According to WC, a two-dimensional (2D) nanosheet of TiSn<sub>2</sub>S<sub>3</sub>Se<sub>3</sub> (+1% uniaxial strain along a shortest lattice vector) has a strain energy per atom of 0.511 meV per atom and a 2D uniaxial stress σ (positive in tension) of 0.530 N/m.
According to PBEsol, InAlN2 (space group P3m1) (-2% biaxial strain in the (10-10) plane) has a strain energy per atom of 10.51 meV per atom and a direction-averaged in-plane stress σ<sub>ip</sub> (positive for tension) of -6.436 GPa.
At the rev-vdW-DF2 level, β-SnSe (space group Cmcm) (+1.6% uniaxial strain along [001], other dimensions held) shows a strain energy per atom of 1.542 meV per atom and a σ (uniaxial, tension positive) of 1.179 GPa.
According to PBEsol, rhombohedral Al<sub>8</sub>P<sub>4</sub>Sb<sub>3</sub>As (space group R3m, rhombohedral) (-4.5% biaxial strain in the (0001) plane, other dimensions held) has a strain energy per atom of 55.46 meV per atom and a direction-averaged in-plane stress σ<sub>ip</sub> (positive for tension) of -8.868 GPa.
At the PBEsol level, orthorhombic TiVSi<sub>4</sub> (space group Amm2, orthorhombic) (-1.2% biaxial strain in the (010) plane) shows a strain energy per atom of 3.186 meV per atom and a direction-averaged in-plane stress σ<sub>ip</sub> (positive for tension) of -3.199 GPa.
At the LDA level, CdHg3STe3 (space group Pmm2) (+2.25% uniaxial strain along [100]) shows a strain energy per atom of 2.021 meV per atom and a σ (uniaxial, tension positive) of 0.867 GPa.
According to PET-MAD-S 1.6 (machine-learned potential), rhombohedral ordered Ge<sub>0.4</sub>Si<sub>0.6</sub> (space group R3m, rhombohedral) (+1.2% shear strain between [11-20] and [0001]) has a strain energy per atom of 0.401 meV per atom and a τ<sub>shear</sub> of 0.485 GPa.
At the LDA level, LiZnSb (space group P63mc) (+2.4% uniaxial strain along [010]) shows a strain energy per atom of 2.586 meV per atom and a σ (uniaxial, tension positive) of 1.914 GPa.
According to PBEsol, tetragonal CuBS<sub>2</sub> (space group I-42d, tetragonal) (+1% biaxial strain in the (001) plane) has a strain energy per atom of 1.320 meV per atom.
At the MACE-MPA-0 (machine-learned potential) level, orthorhombic BaSrZr<sub>2</sub>O<sub>6</sub> (space group Amm2, orthorhombic) (-1.5% biaxial strain in the (001) plane, other dimensions held) shows a strain energy per atom of 7.890 meV per atom and a direction-averaged in-plane stress σ<sub>ip</sub> (positive for tension) of -5.770 GPa.
According to PBEsol, tetragonal Ge<sub>2</sub>Si (space group I-4m2, tetragonal) (+2% biaxial strain in the (001) plane, other dimensions held) has a strain energy per atom of 9.025 meV per atom and a direction-averaged in-plane stress σ<sub>ip</sub> (positive for tension) of 3.244 GPa.
According to SevenNet-0+D3(BJ) (machine-learned potential), kyanite (Al2SiO5) (space group P-1) (-1.5% uniaxial strain along [001]) has a strain energy per atom of 1.834 meV per atom and a σ (uniaxial, tension positive) of -4.178 GPa.
According to rigid-ion Morse (force field), NiAl<sub>2</sub>O<sub>4</sub> spinel (+0.75% uniaxial strain along [110]) has a strain energy per atom of 0.371 meV per atom and a σ (uniaxial, tension positive) of 1.684 GPa.
According to MEAM (force field), A15 Ti<sub>3</sub>Pt (+3% uniaxial strain along [111], other dimensions held) has a strain energy per atom of 9.268 meV per atom and a σ (uniaxial, tension positive) of 5.864 GPa.
At the LDA level, orthorhombic ordered NiSi<sub>0.25</sub>Ge<sub>0.75</sub> (space group Pmn2<sub>1</sub>, orthorhombic) (+1.5% uniaxial strain along [001]) (remark: doubtful) shows a strain energy per atom of 1.282 meV per atom.
At the SevenNet-0 (machine-learned potential) level, Ba2BiSbO6 (space group Fm-3m) (+2% uniaxial strain along [111], other dimensions held) shows a strain energy per atom of 3.579 meV per atom and a σ (uniaxial, tension positive) of 3.445 GPa.